First-principles data

| crystal | space group | functional | net magnetization [Bohr magnetons per atom] |
|---|---|---|---|
| GaO(OH) | R3m, rhombohedral | r²SCAN | 0.00 |